DFT results

Crystal  Space group  System  Theory  Remark  Result  experiment
Rh3Cu  I4/mmm  neutral Rh vacancy (site 1 of 2), 32-atom cell, Cu-rich  r2SCAN+SOC  -  formation energy 2.3 eV  -
AlPd₄Ca₂Ge₃  #115  V_Pd⁰ (site 3 of 3), 30-atom cell  r2SCAN  -  density of states within about 0.4 eV of the Fermi level 0.483 states/eV per atom  -
Ga₃In₅Ba₂  #21  -  r2SCAN  -  density of states within about 0.4 eV of the Fermi level 0.269 states/eV per atom  -
Si₇CGe₆  #146  -  PBEsol  -  theoretical widest gap near the Fermi level 0.521 eV; theoretical gap between filled and empty levels 0.521 eV  -
InCu₄Sb  #216  Pb_Sb, 1 in 4  PET-MAD-S 1.6+D3(BJ) (machine-learned potential)  -  substitution energy 0.0 eV  -
SnGe₁₁  #6  V_Ge⁰ (site 2 of 11), 24-atom cell, Sn-rich  PBEsol  doubtful: a label or description may not fit the structure that was computed  formation energy 1.5 eV  -
PtBaTe  #194  Oᵢ⁰, 24-atom cell  HSE06  -  theoretical gap between filled and empty levels 0.000 eV  -
NbTa₂C₃  #164  -  HSE06  doubtful: it includes the strain energy of another functional's geometry  formation energy -0.7 eV/atom  -
Nb₅Ta₄  #164  Mn_Ta (next to 8 Nb), 1 in 16  HSE06  doubtful: it includes the strain energy of another functional's geometry  substitution energy 1.7 eV  -
Sc₂NO  #15  (001) surface, 6.7 Å film  PBEsol  -  density of states within about 0.2 eV of the Fermi level 0.287 states/eV per atom  -
TaNbCu2Al2  Amm2  -  r2SCAN+SOC  doubtful: the average over energy may be far from the value at the Fermi level itself, and can even change the other way  density of states within about 0.4 eV of the Fermi level 0.650 states/eV per atom  -
LaTl2BiSe4  P2/m  neutral Bi vacancy, 32-atom cell  HSE06  doubtful: a missing or small moment may come from starting with too little spin, or none  theoretical gap between filled and empty levels 0.000 eV; net spin moment of the cell 0.000 μB; largest spin moment on one atom 0.000 μB  -
PdNiGe  P4/nmm  Pt substituting for Ni, 1 in 8  HSE06  -  substitution energy -0.1 eV  -
dihafnium selenide  -  (0001)-oriented slab, about 12 Å thick, with Ti for the outermost Hf  r2SCAN+SOC  -  work function 3.7 eV  -
Zr5Te4  I4/m  Fe substituting for Zr (12-fold site), 1 in 15  PBEsol  -  substitution energy 1.4 eV  -
Ag3AsS4  Pmn21  Na substituting for Ag (site 2 of 2), 1 in 12  r2SCAN  -  substitution energy -1.8 eV  -
AlAu  #62  Fe_Au, 25% Fe  PBEsol+SOC  -  density of states within about 0.4 eV of the Fermi level 0.450 states/eV per atom; net spin moment of the cell 1.454 μB; largest spin moment on one atom 1.690 μB; largest orbital moment on one atom, in size 0.062 μB  -
Cu₂Ni₅Co₃  #156  -  r2SCAN  -  lattice constant a 2.469 Å; lattice constant c 20.42 Å  -
HfZr2Ti5N4  Pmm2  C substituting for N (next to 1 Hf and 5 Ti), 1 in 12  PBEsol  -  density of states within about 0.4 eV of the Fermi level 0.537 states/eV per atom  -
Zn₆Cd₄SeS₃Te₆  #8  -  Stillinger-Weber (force field)  -  bulk modulus 61 GPa  -
Ir₅Fe  #8  -  HSE12s  -  net magnetic moment 0.9 μB/atom  -
IrSc₃Y₃Te₂  #157  Irᵢ⁰, 27-atom cell, from the pure elements  r2SCAN  -  formation energy -0.2 eV  -
ZnNbTi₂  #139  Nᵢ⁰, 36-atom cell  r2SCAN  -  density of states within about 0.4 eV of the Fermi level 0.896 states/eV per atom  -
awaruite (Ni₃Fe)  -  -  EAM (force field)  -  shear modulus (Hill average) 157.5 GPa; Young's modulus (Hill average) 401.8 GPa; Poisson's ratio (Hill average) 0.276; longitudinal speed of sound in a polycrystal 7.399 km/s; transverse speed of sound in a polycrystal 4.118 km/s; elastic Debye temperature 626.2 K  Ni3Fe (phase not stated): Debye temperature 400 K (calorimetric, approximate value, specific heat)
Al₂Ta₅TiC₄  #164  -  r2SCAN+SOC  -  density of states within about 0.4 eV of the Fermi level 0.233 states/eV per atom  -
HgTl₂SiSe₄  #121  V_Si⁰, 32-atom cell, from the pure elements  SevenNet-l3i5 (machine-learned potential)  -  formation energy 2.9 eV  -
PtU  #166  (112̄0) surface, 5.7 Å film  PBEsol+SOC  -  net magnetic moment 0.6 μB/atom  -
RhSeI  #11  two-dimensional (2D) nanosheet, 2 layers  HSE06+D3  -  cleavage energy 0.2 J/m2  -
CuC₄N₂H₄Cl₂  #12  -  HSE06+D3  -  largest spin moment on one atom 0.661 μB  -
PtTe  -  (101)-oriented slab, about 14 Å thick  HSE06  -  ionization energy 5.0 eV  -
HgInAuAg₅Mg₄  #10  -  PET-MAD-S 1.6 (machine-learned potential)  -  shear modulus (Hill average) 20.46 GPa; Young's modulus (Hill average) 55.93 GPa; highest zone-centre vibration of the computed cell 238.9 cm⁻¹; energy of mixing from Mg4Ag6InHg and Mg4Au6InHg in the P2/m structure -4.553 meV/atom; Poisson's ratio (Hill average) 0.367; longitudinal speed of sound in a polycrystal 3.346 km/s  -
NiPdFe  #107  V_Fe⁰, 27-atom cell, from the pure elements  r2SCAN+rVV10  -  formation energy 1.8 eV  -